{"formula": "Cs2Rb2IBr3", "sg": "Cm", "xc": "GGA-PBEsol", "hole conductivity effective mass (directional harmonic mean) [m0]": 1.352, "G_Hill [GPa]": 5.42, "Young's modulus (Voigt–Reuss–Hill average) [GPa]": 14.12, "ω_max(Γ) of the simulation cell [cm-1]": 88.20, "enthalpy of mixing ΔH_mix from the P-6m2 end members CsRbBr2 and CsRbI2 [meV atom⁻¹]": 5.657, "isotropic Poisson ratio (VRH)": 0.303}